DFT results

Task: estimate the Ziman's formula (on r²SCAN's electron-phonon coupling, with PBEsol's spin-orbit correction) result for Pd3Te2 (space group Cmcm, #63).
Answer: relative increase in electron-phonon resistivity with temperature at room temperature in r²SCAN (spin-orbit correction included, if any) 0.342 % per K

Q: What does Ziman's formula (on r²SCAN's electron-phonon coupling, with PBEsol's spin-orbit correction) give for TiTaN (space group P4/nmm) (spin-orbit: if heavy)?
A: The relative increase in electron-phonon resistivity with temperature at room temperature in r²SCAN (spin-orbit correction included, if any) is 0.415 % per K.

Q: What does Ziman's formula (on r²SCAN's electron-phonon coupling, with PBEsol's spin-orbit correction) give for Zr2AsTe2 (space group R-3m, #166) (spin-orbit: if heavy)?
A: The relative increase in electron-phonon resistivity with temperature at room temperature in r²SCAN (spin-orbit correction included, if any) is 0.356 % per K.

Q: What does Ziman's formula (on r²SCAN's electron-phonon coupling, with PBEsol's spin-orbit correction) give for Hf3CdN (space group Cmcm, #63)?
A: The relative increase in electron-phonon resistivity with temperature at room temperature in r²SCAN (spin-orbit correction included, if any) is 0.367 % per K.

Task: estimate the Ziman's formula (on r²SCAN's electron-phonon coupling, with PBEsol's spin-orbit correction) result for Hf3O (space group R-3c, #167).
Answer: relative increase in electron-phonon resistivity with temperature at room temperature in r²SCAN (spin-orbit correction included, if any) 0.365 % per K

Q: What does Ziman's formula (on r²SCAN's electron-phonon coupling, with PBEsol's spin-orbit correction) give for CrB-type TaB?
A: The relative increase in electron-phonon resistivity with temperature at room temperature in r²SCAN (spin-orbit correction included, if any) is 0.439 % per K.

Q: What does Ziman's formula (on r²SCAN's electron-phonon coupling, with PBEsol's spin-orbit correction) give for LuPdGa2 (space group Cmcm, #63)?
A: The relative increase in electron-phonon resistivity with temperature at room temperature in r²SCAN (spin-orbit correction included, if any) is 0.350 % per K.

Task: estimate the Ziman's formula (on r²SCAN's electron-phonon coupling, with PBEsol's spin-orbit correction) result for InTaS2 (space group P-6m2, #187).
Answer: relative increase in electron-phonon resistivity with temperature at room temperature in r²SCAN (spin-orbit correction included, if any) 0.358 % per K